crystal & space group & case & method & remark & defect formation enthalpy ΔH$_f$ [eV] \\
\hline
Hf$_4$Zr$_2$C$_3$N$_3$ & #25 & neutral Hf vacancy defect (site 1 of 4), 24-atom supercell, referenced to the pure elements & r2SCAN & - & 6.22 \\
PbSnSSe & #6 & neutral S vacancy defect (next to 1 Pb and 2 Sn), 32-atom supercell, referenced to the pure elements & LDA & doubtful: it includes the strain energy of another functional's geometry & 2.43 \\
Hf$_4$InGa & #124 & neutral In vacancy defect, 24-atom supercell, referenced to the pure elements & PET-OMAD-S (machine-learned potential) & - & 1.58 \\
TaNbCo5Ni & P4/mmm & neutral Co vacancy (next to 8 Co and 4 Nb), 32-atom cell, from the pure elements & r2SCAN+rVV10 & doubtful: it includes the strain energy of another functional's geometry & 1.15 \\
YFeIn$_5$ & #123 & neutral B interstitial, 28-atom supercell, referenced to the pure elements & BLYP & doubtful: it includes the strain energy of another functional's geometry & 1.98 \\
CdZn$_2$S$_2$Se & #160 & neutral Zn vacancy defect (next to 4 S), 24-atom supercell, referenced to the pure elements & HSE06 & doubtful: it includes the strain energy of another functional's geometry & 4.84 \\
SnSi$_9$ & #82 & neutral Si-on-Sn antisite, 40-atom supercell, Sn-rich conditions & r2SCAN & - & -0.32 \\
Ca$_2$TiPt$_3$Si$_4$ & #115 & neutral Si vacancy defect (site 1 of 3), 40-atom supercell, referenced to the pure elements & r2SCAN & - & 1.22 \\
Mg2FeRh4Ge & P4/mmm & neutral Fe vacancy, 32-atom cell, from the pure elements & r2SCAN & - & 2.71 \\
Au$_{12}$CuIn$_3$ & #38 & neutral Au vacancy defect (site 1 of 7), 32-atom supercell, referenced to the pure elements & r2SCAN & - & 0.44 \\
Ge$_{10}$Si$_3$C$_3$ & #156 & neutral Ge vacancy defect (site 3 of 10), 48-atom supercell, referenced to the pure elements & SG4 & doubtful: it includes the strain energy of another functional's geometry & 0.02 \\
Pd$_5$Au & #12 & neutral Au-on-Pd antisite (site 3 of 3), 36-atom supercell, Au-rich conditions & PET-OMat-S (machine-learned potential) & - & -0.22 \\
Nb5Mn & P4/mmm & neutral Nb vacancy (next to 4 Mn and 10 Nb), 24-atom cell, Nb-rich & PBEsol & - & 3.63 \\
La$_3$Pt$_7$Ag$_2$ & #12 & neutral La vacancy defect (20-fold site), 36-atom supercell, referenced to the pure elements & r2SCAN & - & 2.62 \\
Ag$_2$Te$_3$Mo$_3$O$_{16}$ & #5 & neutral O vacancy defect (site 6 of 8), 24-atom supercell, referenced to the pure elements & PBEsol & - & 2.94 \\
Sr6ZnBi2 & P31m & neutral Sr vacancy (11-fold site), 27-atom cell, from the pure elements & optB88-vdW & - & 0.71 \\